| formula | space group | system | theory | remark | E_surf [J/m^2] |
|---|---|---|---|---|---|
| K4ZnSb2(11-20) slab | R-3m, No. 166 | 14.8-Å-thick slab | HSE12 | doubtful: it includes the strain energy of another functional's geometry | 0.3 |
| BaCuSF(1 0 0) slab | P4/nmm, No. 129 | 16.1-Å-thick slab | r²SCAN | - | 0.5 |